Compound  Space group  System  Theory  Remark  Magnetic moment [μB/atom]  measured
InMnCo2  Fm-3m  -  WC  -  1.12  -
BiYMn2O6  R3  fixed Mg2YBiO6 cell  HSE06  -  0.80  -
Pt9NiMn2  P-3m1  +1.6% biaxial strain parallel to (0001)  HSE06  -  1.06  -
PtCoF6  R-3  under 3 GPa  PBEsol  -  0.38  -
WCo  Pm-3m  fixed CoFe cell  SCAN  -  1.03  -
TiIrCoAl  F-43m  at 4 GPa  HSE06  -  0.25  -
PdErSb  F-43m  -  PBEsol+SOC  -  0.86  -
NdHI2  P6_3/mmc  +1.5% [11-20]/[0001] shear strain  rVV10  -  0.75  -
ZrVSe2Te2  P2/m  -  r2SCAN+rVV10  -  0.22  -
Al2CoTi  P4/mmm  -  r2SCAN+SOC  -  0.42  -
cubic MnZrF6  Fm-3m  -  MGGAC  -  0.63  -
MnIrCoGe  F-43m  -  LDA  -  1.26  -
CoNi2Cs2S4  Fmmm  -  N12  -  0.11  -
CoNi5  P4/mmm  +0.8% uniaxial strain along [110]  PBEsol  -  0.79  -
VGe2I6  C2/m  -  r2SCAN+rVV10  -  0.33  -
Ni2MnSc  P4/mmm  -  revTPSS  -  1.02  -
Co4Lu2GdLaSi4  Imm2  -  PBEsol  -  0.61  -
LaBiRuAlO6  R3  -  PBEsol+SOC  -  0.10  -
SnCuF6  P-1  -4.5% [010] uniaxial strain, lateral dimensions fixed  r²SCAN  -  0.12  -
AlNi2  Fd-3m  fixed Ni2In cell  LDA  -  0.00  -
MnPtBr6  R-3  -  LDA+U  -  0.00  -
Ti3Co2Cu  P-3m1  -  PBEsol+SOC  -  0.17  -
CuSrO6I  P312  uniaxial strain ε = +0.75% along [1-100]  optB88-vdW+U  -  0.22  -
AlCoMn2  F-43m  +1.5% [110]/[001] shear strain  r2SCAN+rVV10  doubtful: the run may have ended in a false, metastable or unconverged electronic or spin state  2.00  unstrained AlCoMn2 (inverse Heusler, F-43m): saturation moment per atom = 0.5 μB
AlCdMnAgO4  I-4  -  r²SCAN  -  0.62  -
Y2Mn2CoNiGe4  C222  -  optB88-vdW  -  0.61  -
Cu3Ni2  R-3m  -  r²SCAN  -  0.12  -
Ag2AuTi  I4/mmm  -  AM05+SOC  -  0.05  -
Co4TiSc  F-43m  fixed ScHfCo4 cell  PBEsol  -  0.42  -
Al2Fe7  P-3m1  +1.2% biaxial strain parallel to (0001)  r²SCAN  -  1.94  -
CoWZrSi2  F222  -  r²SCAN  -  0.43  -
Cu3Au-type Mn3Ge  -  -1% biaxial strain parallel to (001)  optB86b-vdW  -  1.26  unstrained Mn3Ge (D0_22, I4/mmm): saturation moment per atom = 0.23 μB (298 K, composition Mn3.4Ge)